Simulation summary

According to DFT (r2SCAN), boron on a silicon site at an antiphase domain boundary lying on (110) in cubic silicon carbide [F-43m] (after sliding sideways from the ideal structure, charge -1) has a distance from B to its nearest atom (on the site nearest the fault plane) of 1.74 Å and a distance from B to its nearest atom (far from the fault) of 1.768 Å.

According to DFT (r2SCAN), B dopant on the Si lattice site at the positive (interstitial) Frank partial in cubic silicon [Fd-3m] (Burgers vector 1/3⟨111⟩, line along ⟨110⟩, fault plane (111), core structure: 5/7 ring, with every atom fourfold, one defect per 15.4 Å of line) has a distance from B to its nearest atom (at the core, charge -1) of 1.98 Å, a Löwdin charge of B (at the core, charge -1) of -0.84 e, a distance of its best site from the core's centre (charge -1) of 3.1 Å and an excess Voronoi volume of its best site in the clean core (charge -1) of -11.9 %.